First-principles data

| compound | space group | system | method | result |
|---|---|---|---|---|
| Y₇ScO₁₂ | C2/c, no. 15 | - | HSE06 | calculated minimum direct energy gap 5.54 eV |
| YZrRu2 | P4/mmm | (111) surface | PBEsol | work function Φ 3.57 eV |
| YIr₃B₂ | P6/mmm, no. 191 | - | r2SCAN | ΔE_f -0.76 eV/atom |
| Hf₂PSe₂ | R3̄m, no. 166 | - | r2SCAN+rVV10 | magnetization M 0.00 Bohr magnetons per atom |